First-principles data

Co5Al4Ge [P4/mmm]
functional: MACE-MPA-0 (machine-learned potential)
shear modulus (Hill average): 101.2 GPa
Young's modulus (Hill average): 258.2 GPa
elastic constant C11: 289.4 GPa
elastic constant C12: 147.7 GPa
elastic constant C13: 140.1 GPa
elastic constant C33: 296.0 GPa

CdGeCl$_4$ [C2/m, #12]
functional: DFT (LDA)
mean electron effective mass: 0.62 m_e

Ta$_2$Mn$_2$CSi$_2$ [I4/mmm, #139]
functional: hybrid DFT (HSE06)
density of states within about 0.2 eV of the Fermi level: 0.338 states/eV per atom
spin polarisation near the Fermi level: -65.19 %
largest spin moment on one atom: 3.087 μB

CSe$_2$ [Pa-3, #205]
functional: hybrid DFT (HSE06)
calculated band gap: 3.19 eV

SbAlAs2 [P3m1]
functional: DFT (PBEsol)
lowest optical phonon at the zone centre (negative if imaginary): 27.14 cm⁻¹

AlGa$_4$In$_2$P$_7$ [R3m, #160], pressurized to 4.5 GPa
functional: hybrid DFT (HSE06)
volume: 20.8 Å³/atom

Sr3ZrTi2O9 [P-3m1], on the lattice of Ba3ZrTi2O9
functional: DFT (r2SCAN)
mean electron effective mass: 0.67 m_e

Sn$_3$ZnIr$_4$Ca$_2$ [P-4m2, #115]
functional: PET-OMAD-S (machine-learned potential)
shear modulus (Hill average): 23.68 GPa
Young's modulus (Hill average): 66.50 GPa
elastic constant C11: 133.3 GPa
elastic constant C12: 88.36 GPa
elastic constant C13: 119.5 GPa
elastic constant C33: 173.4 GPa

PbH4 [C2/c], at 2 GPa
functional: r2SCAN+D3(BJ)
volume: 12.4 Å³/atom

C$_{12}$H$_{12}$F$_4$CuN$_2$ [P-1, #2]
functional: r2SCAN+D3(BJ)-ATM
largest spin moment on one atom: 0.743 μB

ZnIn8 [I4/mmm], at 2 GPa
functional: SCAN+rVV10
volume: 23.4 Å³/atom

C$_2$H$_6$Se$_2$ [P2$_1$2$_1$2$_1$, #19]
functional: LC-ωPBE
calculated band gap: 10.02 eV

Pd$_{11}$Mn$_3$ [C2/m, #12]
functional: SevenNet-l3i5 (machine-learned potential)
shear modulus (Hill average): 55.74 GPa
Young's modulus (Hill average): 144.1 GPa
Poisson's ratio (Hill average): 0.293
longitudinal speed of sound in a polycrystal: 4.238 km/s
transverse speed of sound in a polycrystal: 2.294 km/s
elastic Debye temperature: 309.4 K

Al$_5$CoPt$_4$ [P4/mmm, #123], under +1.5% shear between [001] and [100]
functional: DFT (LDA)
remark: doubtful: the run may have ended in a false, metastable or unconverged electronic or spin state
spin polarisation near the Fermi level: -5.06 %
largest spin moment on one atom: 0.376 μB

Ti6PtIn [Pm-3]
functional: MACE-MPA-0 (machine-learned potential)
bulk modulus: 145 GPa

VRb$_3$SeTe$_3$ [R3m, #160], at the lattice parameters of Rb$_3$NbSeTe$_3$
functional: hybrid DFT (HSE06)
calculated band gap: 1.63 eV